## As1 P1 Si1 Zn1(010) surface in Cc, outermost layer ZnAs, subsurface SiP
r2SCAN results
empty surface states below conduction bottom: 0.65 eV
tensile surface stress averaged over directions: 0.8 N/m

## Mg1 O5 V2(001) surface in Cmcm, outermost layer O, subsurface V
r2SCAN+U results
empty surface states below conduction bottom: 0.27 eV
tensile surface stress averaged over directions: 2.1 N/m